- Ba7Au4P [No. 8]: r²SCAN mean atoms-in-molecules (AIM) charge on Ba 1.15 e, mean atoms-in-molecules (AIM) charge on Au -1.54 e, mean atoms-in-molecules (AIM) charge on P -1.91 e
- V4AlC2S [No. 187]: r²SCAN wavelength at the reflectance minimum 580 nm, minimum reflectance of the dip 47 %
- Cs3Np2ZrSe6 [No. 12]: r2SCAN+rVV10 shortest Zr–Se distance 2.76 angstrom, shortest Np–Se distance 2.93 angstrom, shortest Cs–Se distance 3.51 angstrom
- CsAmPS4 [P21/m]: r2SCAN+rVV10 total magnetic moment per atom 1.00 μ_B/atom